Computed values

| crystal | symmetry | theory | Im ε_inter at ħω = 0.5 eV | Im ε_inter at ħω = 0.75 eV | Im ε_inter at ħω = 1 eV | Im ε_inter at ħω = 1.25 eV | Im ε_inter at ħω = 1.5 eV | Im ε_inter at ħω = 2 eV |
|---|---|---|---|---|---|---|---|---|
| orthorhombic ordered Cu3Ga0.5Al0.5 | Pmm2 | r2SCAN | 40 | 30 | 24 | 12 | 7.1 | 4.0 |